First-principles data

DD-r2SCANH predicts that O6 Se1 Sr1 Zr1 (P312) has a theoretical smallest direct gap of 5.133 eV. SCAN predicts that HfV2In (P4/mmm) (on the lattice of HfZr2In) (remark: doubtful) has a mean Fermi velocity of 2.463 10⁵ m/s.